Computed values

Tc + Hf system (two neutral atoms in free space), lowest electronic state found, relative to the separate atoms
functional: scalar-relativistic LDA
remark: not checked against measurements
interaction energy (0.35 Å apart): 10318.5 eV
interaction energy (0.4 Å apart): 7054.5 eV
interaction energy (0.45 Å apart): 4930.7 eV
interaction energy (0.5 Å apart): 3458.6 eV
interaction energy (0.6 Å apart): 1811.5 eV
interaction energy (0.7 Å apart): 1022.3 eV

an isolated pair of neutral H and Sc atoms, lowest electronic state found, relative to the separate atoms
functional: scalar-relativistic ωB97M-V
remark: not checked against measurements
interaction energy (0.25 Å apart): 362.5 eV
interaction energy (0.3 Å apart): 252.2 eV
interaction energy (0.35 Å apart): 178.9 eV
interaction energy (0.4 Å apart): 128.7 eV
interaction energy (0.45 Å apart): 93.83 eV
interaction energy (0.5 Å apart): 69.30 eV